Simulation summary

| Compound | Space group | Functional | Result |
|---|---|---|---|
| LiBiMgMoO$_{6}$ | Pnma, No. 62 | r²SCAN | rigidity modulus 20 GPa; elastic modulus (E) 53 GPa |
| Sc$_{4}$Hf$_{3}$S$_{12}$ | C2/m, No. 12 | r2SCAN+D4 | rigidity modulus 25 GPa; elastic modulus (E) 62 GPa |
| Pt7Ge | Fm-3m | r²SCAN | bulk modulus K 250 GPa |
| LaAcN2 | Pmn2_1 | HSE | computed bandgap 1.52 eV |
| Ni(HF2)3 | P-1 | r2SCAN+U | rigidity modulus 6 GPa; elastic modulus (E) 16 GPa |
| BaCuSi | P2$_{1}$3, No. 198 | GGA-PBEsol | bulk modulus K 57 GPa |
| Be$_{2}$Sn$_{3}$Se$_{3}$S$_{3}$Cl$_{4}$(01$\bar{1}$) surface | P$\bar{1}$, No. 2 | r²SCAN | specific surface energy 0.20 J/m^2 |
| Sc$_{2}$HgB$_{3}$ | P$\bar{3}$m1, No. 164 | r2SCAN+rVV10 | D$_{calc}$ 6.96 g cm⁻³; crystal binding energy relative to isolated atoms 5.43 eV per atom; total density of states (TDOS) at E$_{F}$ 0.441 per eV per atom |